DFT results

rutile titania (P4₂/mnm, no. 136), Tc incorporated on the Ti sublattice, charge +1, spin 1, about C2 symmetry, nucleus: Ti with 6 O at 1.88 to 2.03 Å, 3.01 Å from the atom with the most spin, mean of 2 alike; DD-PBE0 on HSE06 geometries (remark: not checked against measurements); quadrupole coupling eQVzz/h of ⁴⁷Ti: -17.7 MHz
hafnon (hafnium orthosilicate), Si-on-Hf antisite defect complexed with Ti incorporated on the Hf sublattice, charge -1, spin 1/2, about Cs symmetry, nucleus: Ti with 7 O at 1.97 to 2.21 Å, part of the defect and with the most spin; HSE (remark: not checked against measurements); quadrupole coupling eQVzz/h of ⁴⁷Ti: 45.5 MHz; field-gradient asymmetry η: 0.58
beta-gallia (C2/m, no. 12), Li incorporated on the Ga sublattice complexed with Ti incorporated on the Ga sublattice, charge +2, spin 3/2, on the Ga site with 4 O at a mean 1.84 Å and the Ga site with 6 O at a mean 2.00 Å, about Cs symmetry, nucleus: Ti with 6 O at 1.88 to 2.13 Å, part of the defect, 3.65 Å from the atom with the most spin; DD-PBE0 on HSE06 geometries (remark: not checked against measurements; the ground state is unsure; the sign means little, as η is near 1); quadrupole coupling eQVzz/h of ⁴⁷Ti: 29.8 MHz
m-hafnium dioxide, Ti incorporated on the Hf sublattice complexed with N in an interstitial position, charge +2, spin 1/2, about C1 symmetry, nucleus: Ti with 7 O at 1.88 to 2.22 Å and 1 N at 2.59 Å, part of the defect, 2.59 Å from the atom with the most spin; HSE (remark: not checked against measurements); quadrupole coupling eQVzz/h of ⁴⁷Ti: -34.8 MHz; field-gradient asymmetry η: 0.79